DFT results

Formula  Space group  Case  Theory  Remark  Theoretical band gap [eV]
Ba3ZnTaNbO9  P3m1, No. 156  cell parameters taken from Sr3ZnTaNbO9  evGW0@r2SCAN  -  5.14
Sn3Pb3S2Te4  Pm, No. 6  -  HSE03  -  0.23
Ge3SSe3Te2  P3m1  -2.4% biaxial strain in the (0001) plane  HSE06+D3(BJ)  -  0.00
InGaSbAs  Pmm2, No. 25  -  PBEsol  -  0.00
SrNb2S6  P-31m, No. 162  -  HSE06  -  1.80
VGaF3  Pm-3m, No. 221  -  PBEsol+DMFT  -  2.69
Ru3Ni3GeSi5  P4mm  -  LDA (VWN)  -  0.00
C4Se6  P21/c, No. 14  under 1 GPa  PBE0  -  2.42
KLiCrO4  I-4, No. 82  -  HSE06  -  4.60
PtAuSe2  P2/m, No. 10  -  mBEEF  -  0.00
CaPdGa  P21/c, No. 14  +1% (100) biaxial strain  HSE06  -  0.00
BaTl2Se2O8  R-3m, No. 166  -  WC  -  3.74
Mo6Pt7  R-3m, No. 166  -  HSE06  -  0.00
manganese distannide (MnSn2)  I4/mmm, No. 139  -  MS-B86bl  not the ground state  0.00
NiIr2Se4  C2/m, No. 12  under uniaxial strain of -2.4% in the [001] direction  PBEsol  -  0.00
V5AlC2  Immm, No. 71  -  HSEsol  -  0.00